Computed values

Task: estimate the r2SCAN with HSE06 band edges result for the point defect V_Ga in Ga₄As₃P (space group P4̄3m, cubic).
Answer: (3+/1+) defect level above the top of the valence band 0.20 eV, (3+/1+) defect level below the bottom of the conduction band 1.47 eV, (1+/1−) defect level above the top of the valence band 0.47 eV, (1+/1−) defect level below the bottom of the conduction band 1.20 eV, (1−/2−) defect level above the top of the valence band 0.51 eV and (1−/2−) defect level below the bottom of the conduction band 1.16 eV

Task: estimate the r2SCAN result for the (Ga_Al–Hᵢ) defect complex in theta-aluminium oxide.
Answer: (1+/1−) defect level above the top of the valence band 3.45 eV